Mg₂ZnO₃ (C2/m, monoclinic) was studied in r²SCAN (remark: doubtful: it includes the strain energy of another functional's geometry), where its energy relative to the Immm order equals 0.906 meV/atom.
SiGe3O8 (Pmm2) was studied in rigid-ion Morse (force field), where its energy relative to the Immm order equals 0.419 meV/atom.
GeSi3O8 (Pmm2) was studied in rigid-ion Morse (force field), where its energy relative to the Immm order equals 0.690 meV/atom.
Within BLYP+D3, Sn₃GeO₈ (Pmmm, orthorhombic) (remark: doubtful: it includes the strain energy of another functional's geometry) is found to have an energy relative to the Immm order of 18.97 meV/atom.
TiSnSi₂O₈ (Pmmm, orthorhombic) was studied in HSEsol (remark: doubtful: it includes the strain energy of another functional's geometry), where its energy relative to the Immm order equals 7.704 meV/atom.
SnGeSi₂O₈ (Cmmm, orthorhombic) was studied in HSE (remark: doubtful: it includes the strain energy of another functional's geometry), where its energy relative to the Immm order equals -4.503 meV/atom.
Within optB88-vdW, Sc₂InN₃ (C2/c, monoclinic) (remark: doubtful: it includes the strain energy of another functional's geometry) is found to have an energy relative to the Immm order of -0.086 meV/atom.
Within GGA-PBEsol, SnSi₃O₈ (Pmmm, orthorhombic) (remark: doubtful: it includes the strain energy of another functional's geometry) is found to have an energy relative to the Immm order of 48.31 meV/atom.
Sn₃SiO₈ (Cmmm, orthorhombic) (Pmmm ordered phase, 50% dissimilar pairs) was studied in rSCAN (remark: doubtful: it includes the strain energy of another functional's geometry), where its energy relative to the Immm order equals -14.18 meV/atom.